PtRh4 (I4/m), (001) surface plane, d_slab = 7.6 Å by PBEsol → surface energy 2.74 J/m²
SrSi6 (Cmcm), Al_Si (site 2 of 3), site fraction 1/36 by LDA → density of states within about 0.4 eV of the Fermi level 0.296 states/eV per atom